Simulation summary

Task: estimate the hybrid DFT (HSE06) result for the yttrium beryllium scandium oxide YBeScO4 (Pnma).
Answer: calculated E_g^dir 6.14 eV

Task: estimate the DFT-PBE result for the chromium hafnium tantalum oxide CrHfTaO6 (P42nm).
Answer: ΔE_f -2.78 eV/atom

Q: What does a learned potential give for the manganese vanadium oxide Mn2V5O8 (C2/m)?
A: The energy of the lowest competing structure found in a search relative to this crystal (both relaxed with a machine-learning potential, not DFT) is -6 meV atom⁻¹.

Q: What does DFT (r2SCAN) give for the lithium ruthenium germanide LiRuGe (I4/mmm)?
A: The calculated density is 6.34 g/cc, the E_coh per atom is 4.11 eV/atom and the D(E_F) is 0.48 per eV per atom.

Q: What does hybrid DFT (HSE06) give for Rb2CuSb (Cmcm)?
A: The calculated energy gap is 1.74 eV.

Q: What does DFT (r2SCAN) give for the barium titanium technetium oxide Ba3Ti2Tc2O11 (Cmm2)?
A: The calculated E_g^dir is 1.33 eV.

Task: estimate the DFT (r2SCAN) result for the iron nitride FeN (F-43m).
Answer: calculated density 5.30 g/cc and E_coh per atom 4.88 eV/atom

Task: estimate the hybrid DFT (HSE06) result for the potassium cerium gold sulfide KCeAuS3 (Cmcm).
Answer: calculated E_g^dir 1.94 eV